Calculated properties

ordered InP₀.₂₅As₀.₇₅ (space group P4̄m2) by GFN1-xTB (tight binding) → volume 27.7 Å³/atom
NiCu₂Al (space group R3̄m) by PBEsol → unit-cell edge length a 2.608 angstrom, unit-cell parameter c 24.34 angstrom, calculated density 7.392 g/cc, mean NN distance 2.506 angstrom, min. Cu–1NN distance 2.486 angstrom, first-shell Cu bond distance (max.) 2.608 angstrom
ordered Mg₀.₇₅Zn₀.₂₅O (space group Pmmm) by GW (G0W0@PBE) → calculated minimum direct band gap 5.387 eV
TeMoO₆ (space group P4/mbm), 20 GPa by r2SCAN → unit-cell edge length a 5.005 angstrom, unit-cell parameter c 7.378 angstrom, calculated density 5.742 g/cc, mean NN distance 1.852 angstrom, min. Te–1NN distance 1.844 angstrom, first-shell Te bond distance (max.) 1.856 angstrom
InAlPSb (space group P3m1) by PET-MAD-S 1.6 (machine-learned potential) → K0 57 GPa
MgO (space group Fm-3m), +2.4% biaxial strain in the (001) plane, other dimensions held by PBEsol → static k value 12.0 [experiment: unstrained MgO (Fm-3m): static permittivity = 9.64 (295 K, from oscillator fit to reflectance, infrared reflectance)]
KNaNiF₄ (space group Fmm2) by SevenNet-l3i5+D3(BJ) (machine-learned potential) → volume 14.3 Å³/atom
InGaZnO₄ (space group R3m), biaxially strained by +2% in the (0001) plane by PBEsol → energy difference ΔE with respect to the unstrained lattice 6.973 meV/atom, average in-plane stress (tensile positive) 4.790 GPa